Calculated properties

potassium bismuth copper chloride KBiCuCl6 (C2, No. 5) by r²SCAN+U+rVV10 -> magnitude of the Bi quadrupole coupling constant 168 MHz, highest pure quadrupole resonance frequency of bismuth 27.7 MHz, Cu-site Vzz -16.8 ×10²¹ V/m², Cu quadrupolar asymmetry parameter ηQ 0.02, magnitude of the Cu quadrupole coupling constant 89.6 MHz, highest pure quadrupole resonance frequency of copper 44.8 MHz
BiSb2 (P-3m1) by r²SCAN+rVV10 -> ρ × λ (worst axis) 117 ×10⁻¹⁶ Ω m²
MnFeGa2 (Pmmm) by DFT-r2SCAN -> Fe–Ga nearest-neighbor distance 2.65 Å, Mn–Ga nearest-neighbor distance 2.67 Å
technetium aluminum silicide TcAlSi (P4/nmm, No. 129) by DFT-r2SCAN -> convex hull distance ΔE_hull 0.0 meV atom⁻¹, energy of cohesion 5.52 eV per atom, crystallographic density Dx 6.33 g/cm^3
MgGaSn (P-1) by DFT-r2SCAN -> reflectance dip wavelength 420 nm, reflectance R(λ_dip) 66 %
potassium zirconium chloride KZrCl14 (P1, No. 1) by r²SCAN+rVV10 -> electron mass in a direction 10° away from the perpendicular to the b–c plane 21 m_e, electron effective mass at 19° from the b axis 35 m_e
Hf4NbGa3 intermetallic (I4/mcm, No. 140) by DFT-r2SCAN -> DOS at the Fermi level 0.70 per eV per atom
ZnSn(BO3)2 (R-3, No. 148) by DFT-r2SCAN -> in-plane electron effective mass m*ab 0.45 m_e, electron effective mass along c 0.92 m_e